First-principles data

r²SCAN+rVV10 predicts that Mg2CrBi (space group P2/m) has a density of 5.51 g/cm³, an energy above competing phases of 89 meV/atom, a cohesive energy of 2.59 eV/atom and a states at Fermi level of 0.20 per eV per atom.
r²SCAN gives O27 Sr7 Tc9 (space group P3̄1m, #162) a density of 5.94 g/cm³, an energy above competing phases of 28 meV/atom, a cohesive energy of 5.64 eV/atom and a states at Fermi level of 0.44 per eV per atom.
r²SCAN predicts that Hf4Zr3N (space group P6322) has a density of 10.25 g/cm³, an energy above competing phases of 24 meV/atom, a cohesive energy of 6.43 eV/atom and a states at Fermi level of 0.61 per eV per atom.
r²SCAN gives GeNbO (space group Cmcm) a density of 7.07 g/cm³, an energy above competing phases of 389 meV/atom, a cohesive energy of 5.56 eV/atom and a states at Fermi level of 0.35 per eV per atom.
r²SCAN predicts that LaHfCoSi (space group Pmm2) has a density of 7.89 g/cm³, an energy above competing phases of 66 meV/atom, a cohesive energy of 5.49 eV/atom and a states at Fermi level of 0.52 per eV per atom.
r²SCAN predicts that Bi1 C1 Ga1 O5 (space group Pnma, #62) has a density of 6.58 g/cm³, an energy above competing phases of 7 meV/atom and a cohesive energy of 5.00 eV/atom.
r²SCAN+U gives Ba1 Ni1 O2 (space group Cmcm, #63) a density of 6.03 g/cm³.
r²SCAN+rVV10 gives Zr3O7 (space group P-1) a density of 5.50 g/cm³, an energy above competing phases of 68 meV/atom and a cohesive energy of 7.15 eV/atom.